Within DFT (r2SCAN), Y2RhCu in P21/m is found to have a CIELAB lightness L* of 77, an a* value of 1, a colour coordinate b* of 0.00 and a C* value in CIELAB color space of 1.
Ac2Sc2Ge2C in I4/mmm was studied in DFT (r2SCAN), where its CIELAB lightness L* equals 71, its a* value equals 1, its colour coordinate b* equals 3 and its C* value in CIELAB color space equals 3.
Mg2AuGa3 in Pmm2 was studied in DFT (r2SCAN), where its CIELAB lightness L* equals 90, its a* value equals -1, its colour coordinate b* equals 3 and its C* value in CIELAB color space equals 3.
YAuGa3 in I-4m2 was studied in DFT (r2SCAN), where its CIELAB lightness L* equals 80, its a* value equals -2, its colour coordinate b* equals -4 and its C* value in CIELAB color space equals 4.
Within DFT (r2SCAN), LuNiGe in Pnma is found to have a CIELAB lightness L* of 74, an a* value of 2, a colour coordinate b* of 6 and a C* value in CIELAB color space of 7.
Within DFT (r2SCAN), LaNiZn2Ga in P4/mmm is found to have a CIELAB lightness L* of 79, an a* value of -5, a colour coordinate b* of 4 and a C* value in CIELAB color space of 7.
Pd3CuAu12 in P4/mmm was studied in DFT (r2SCAN), where its CIELAB lightness L* equals 79, its a* value equals 5, its colour coordinate b* equals 2 and its C* value in CIELAB color space equals 5.
Within DFT (r2SCAN), Sc2RuPtGa4 in Amm2 is found to have a CIELAB lightness L* of 76, an a* value of 3, a colour coordinate b* of 0.00 and a C* value in CIELAB color space of 3.